Q: What does GGA-PBEsol give for the band of the torsion of OH bonded to Si (one mode per cell) at the reacting site before the step O-HfI3* + H2S → O-HfI2(SH)* + HI (earlier: HfI4 binds at O-H and loses I as HI) on alpha-cristobalite SiO2 (101) surface carrying 4.9 × 10¹⁴ single silanols/cm² (1.6 nm² cell) (remark: not checked against measurements; rough, from few k-points)?
A: The integrated IR absorption intensity per cell, summed over both in-plane polarisations is 81 km/mol.